| compound | space group | theory | volume per atom [Å^3/atom] |
|---|---|---|---|
| monoclinic ordered Sn0.4Si0.6 | C2/m | PBEsol | 25.1 |